Simulation summary

When a strontium dopant on a tin site in rutile SnO2 is calculated with HSE06, the nearest-neighbor Sr-O distance (charge state -2) is 2.28 Å and the off-center displacement of Sr (charge state -2) is 0.01 Å.
We ran HSE06 on a strontium dopant on a gallium site in β-Ga2O3 in C2/m (on the 4i site with 6 O neighbours at a mean 2.00 Å) and found that its nearest-neighbor Sr-O distance (charge state +1) is 2.19 Å, its off-center displacement of Sr (charge state +1) is 0.19 Å, its nearest-neighbor Sr-O distance (charge state 0) is 2.26 Å, its off-center displacement of Sr (charge state 0) is 0.31 Å, its nearest-neighbor Sr-O distance (charge state -1) is 2.25 Å and its off-center displacement of Sr (charge state -1) is 0.22 Å.
When a strontium dopant on a tin site in alpha-SnO in P4/nmm is calculated with DD-RSH-CAM, the nearest-neighbor Sr-O distance (charge state 0) is 2.42 Å and the off-center displacement of Sr (charge state 0) is 0.14 Å.
We ran HSE06 on a strontium dopant on an aluminum site in α-Al2O3 and found that its nearest-neighbor Sr-O distance (charge state +1) is 2.15 Å, its off-center displacement of Sr (charge state +1) is 0.50 Å, its nearest-neighbor Sr-O distance (charge state 0) is 2.13 Å, its off-center displacement of Sr (charge state 0) is 0.51 Å, its nearest-neighbor Sr-O distance (charge state -1) is 2.13 Å and its off-center displacement of Sr (charge state -1) is 0.48 Å.